Ba₂TlNbO₆ (R-3, #148), point defect Va_O⁰, 30-atom cell
functional: DFT-r2SCAN
mean outward relaxation of the nearest neighbours around the defect: 0.021 Å
max. displacement of host atoms: 0.618 Å

Co₂Cu₂Al₃ (Cm, #8), point defect Co_Al⁰ (next to 2 Al, 5 Co and 3 Cu), 35-atom cell
functional: DFT-r2SCAN
mean outward relaxation of the nearest neighbours around the defect: -0.031 Å
max. displacement of host atoms: 0.139 Å

Nb6NiAu (Pm-3), neutral Ni-on-Nb antisite, 32-atom cell
functional: DFT-r2SCAN
mean outward relaxation of the nearest neighbours around the defect: -0.027 Å
max. displacement of host atoms: 0.076 Å

Ti₄TaRu₃Cu₂ (Cm, #8), point defect Ru_Ti⁰ (site 3 of 4), 30-atom cell
functional: DFT-r2SCAN
mean outward relaxation of the nearest neighbours around the defect: 0.154 Å
max. displacement of host atoms: 0.289 Å

Mg₂Pd₃As₂ (C2/m, #12), point defect Va_As⁰, 28-atom cell
functional: DFT-r2SCAN
mean outward relaxation of the nearest neighbours around the defect: -0.075 Å
max. displacement of host atoms: 0.402 Å

Bi3AsSe2 (C2/c), neutral Bi vacancy (site 2 of 2), 36-atom cell
functional: DFT-r2SCAN
remark: doubtful: the cells may differ in a second way, such as a distortion that only some of them made, so their differences needn't come from the stated change
mean outward relaxation of the nearest neighbours around the defect: -0.026 Å
max. displacement of host atoms: 0.762 Å

RuFeTe₄ (P2/m, #10), point defect Va_Te⁰ (4-fold site), 24-atom cell
functional: DFT-r2SCAN
mean outward relaxation of the nearest neighbours around the defect: -0.012 Å
max. displacement of host atoms: 0.287 Å

Ge₉Si₇ (R3m, #160), point defect Va_Ge⁰ (site 1 of 9), 48-atom cell
functional: DFT-r2SCAN
mean outward relaxation of the nearest neighbours around the defect: -0.610 Å
max. displacement of host atoms: 2.306 Å